Computed values

When In1 Pd8 (space group #139) is calculated with BEEF-vdW (remark: doubtful: it includes the strain energy of another functional's geometry), the formation energy from the elements is -0.2 eV atom⁻¹.